Calculated properties

Calculations on CoNi2S4 (I41/amd) with PBEsol yield a lattice parameter along the a axis of 6.534 Å and a c-axis lattice parameter of 9.240 Å.
Calculations on the point defect Cl_Se (next to 3 Sn) in PtSnSe4 (P-3m1) (1 in 16) with PBE+D3(BJ) yield a lattice parameter along the a axis of 3.812 Å, a c-axis lattice parameter of 10.87 Å, an average distance from the dopant site to its 3 nearest neighbors of 2.799 Å and a relative change in volume per atom of 1.203 %.
Calculations on PdPtSi2 (Pmc2_1) (under +2.4% of biaxial strain in the (010) plane (on the ordered crystal's own axes)) with PBEsol yield a lattice parameter along the a axis of 3.616 Å, a lattice constant b of 5.865 Å and a c-axis lattice parameter of 5.680 Å.
Calculations on W3Ti2 (C2/m) with PBEsol yield a lattice parameter along the a axis of 13.02 Å, a lattice constant b of 4.428 Å, a c-axis lattice parameter of 2.742 Å, a calculated density of 13.75 g/cm^3, an average nearest-neighbor distance ⟨dNN⟩ of 2.688 Å and an angle β between the conventional lattice vectors a and c of 98.74 deg.